First-principles data

compound	space group	theory	result	expt.
wurtzite BrLi	-	r2SCAN+rVV10	ρ 2.94 g cm⁻³; decomposition energy (negative if stable) 13 meV atom⁻¹; cohesive energy 3.27 eV/atom	BrLi (Fm-3m): cohesive energy = 149 kcal/mol; BrLi (rock-salt, Fm-3m): density = 3.46 g/cm³
α-AgS2Sb	C2/c	r2SCAN+rVV10	ρ 5.25 g cm⁻³; decomposition energy (negative if stable) -4 meV atom⁻¹; cohesive energy 3.29 eV/atom	density = 5.25 g/cm³ (miargyrite, specific gravity of mineral)
ScPtCu2	Pmmn	r2SCAN meta-GGA	ρ 10.46 g cm⁻³; decomposition energy (negative if stable) 47 meV atom⁻¹; cohesive energy 4.99 eV/atom; electronic DOS g(E_F) 0.40 per eV per atom	-
Fe5Mo5NaO30Sr9	I-4	r2SCAN+U	ρ 5.57 g cm⁻³; decomposition energy (negative if stable) 15 meV atom⁻¹; electronic DOS g(E_F) 0.06 per eV per atom	-
Mg2SSe	P-4m2	r2SCAN+rVV10	ρ 2.74 g cm⁻³; decomposition energy (negative if stable) 48 meV atom⁻¹; cohesive energy 3.89 eV/atom	-
Mn7Mo8O48SnSr16	P-1	r2SCAN+U	ρ 5.54 g cm⁻³; decomposition energy (negative if stable) 5 meV atom⁻¹	-
cubic CTa	-	r2SCAN meta-GGA	ρ 14.43 g cm⁻³; cohesive energy 8.47 eV/atom; electronic DOS g(E_F) 0.299 per eV per atom	density = 14.3 g/cm³ (298 K), cohesive energy = 1635 kJ/mol, or 8.473 eV per atom (B1)
Y2Zn16In	R3m	r2SCAN meta-GGA	ρ 7.36 g cm⁻³; decomposition energy (negative if stable) 11 meV atom⁻¹; cohesive energy 2.07 eV/atom; electronic DOS g(E_F) 0.18 per eV per atom	-